Calculated properties

r2SCAN+rVV10 gives Ho₂SiAt₂ in R3̄m, no. 166 an average electron effective mass of 0.32 m0.

r2SCAN+U+rVV10 predicts that Co₂MgKCl₈ in P1̄, no. 2 has an average electron effective mass of 15.00 m0.

r2SCAN+rVV10 gives BP₄S₃Br₃ in P2₁/m, no. 11 an average electron effective mass of 2.70 m0.

DFT (r2SCAN) predicts that Sn₃Fe₂ZnCu₆S₁₂ in I4̄, no. 82 has an average electron effective mass of 0.36 m0.

DFT (r2SCAN) gives NaTaSb2O8 in Cmmm an average electron effective mass of 0.37 m0.

r2SCAN+rVV10 predicts that NbOI₂Br in C2, no. 5 has an average electron effective mass of 5.70 m0.

r2SCAN+rVV10 gives SnBa₂As₂ in P2₁/c, no. 14 an average electron effective mass of 0.68 m0.

r2SCAN+rVV10 gives SrLaAsO in Pmc21 an average electron effective mass of 0.36 m0.

r2SCAN+U+rVV10 predicts that C₁₂H₁₈MnO₁₄S₂ in P1̄, no. 2 has an average electron effective mass of 3.40 m0.

DFT (r2SCAN) gives Nb₂MgBa₃O₉ in P3̄m1, no. 164 an average electron effective mass of 1.00 m0.

r2SCAN+rVV10 gives Sb₂O₂S in P2₁/m, no. 11 an average electron effective mass of 0.87 m0.

r2SCAN+rVV10 predicts that AgLaI₄ in C2/m, no. 12 has an average electron effective mass of 1.80 m0.

r2SCAN+rVV10 gives AsI3F6 in P-1 an average electron effective mass of 4.50 m0.

r2SCAN+rVV10 gives IrHg₂Br₈ in C2/m, no. 12 an average electron effective mass of 8.30 m0.

r2SCAN+rVV10 predicts that ordered Mg₀.₅Hg₀.₅Se in P2₁/m, no. 11 has an average electron effective mass of 0.12 m0.

r2SCAN+U gives hematophanite-type Fe₃Pb₄O₈Br an average electron effective mass of 1.90 m0.

DFT (r2SCAN) gives Na3BiHg2O6 in C2/m an average electron effective mass of 0.31 m0.

DFT (r2SCAN) predicts that YbCaGe₂N₄ in I4̄, no. 82 has an average electron effective mass of 0.38 m0.

DFT (r2SCAN) predicts that FeKS₂ in C2/c, no. 15 has an average electron effective mass of 5.10 m0.

DFT (r2SCAN) predicts that Ni₃Hf₃As₄ in I4̄3d, no. 220 has an average electron effective mass of 0.61 m0.

r2SCAN+rVV10 gives UBi₂Na₃Te₆ in C2/m, no. 12 an average electron effective mass of 0.70 m0.

DFT (r2SCAN) gives Y₂FrF₇ in Cmmm, no. 65 an average electron effective mass of 0.53 m0.

r2SCAN+rVV10 gives C₄H₇O₃N in Pc, no. 7 an average electron effective mass of 3.00 m0.

r2SCAN+rVV10 predicts that ErSm₂K₃Te₆ in C2/m, no. 12 has an average electron effective mass of 0.48 m0.